Simulation summary

| Crystal | Theory | Shortest distance across [Å] | Interface dipole [eV] |
|---|---|---|---|
| InSiTe3(0001) (P-31m) covered by Bi(0001) (R-3m) | r²SCAN+rVV10 | 3.50 | -0.368 |